DFT results

r²SCAN+rVV10 gives wurtzite AlN co-doped with Mg (8.33% of cation sites) and Si (8.33% of cation sites) ((0001) film, -1% biaxial strain, one Al40Mg4Si4N48 SQS) (remark: not checked against measurements) a unit-cell edge length a of 3.078 Å and a unit-cell edge c of 5.011 Å.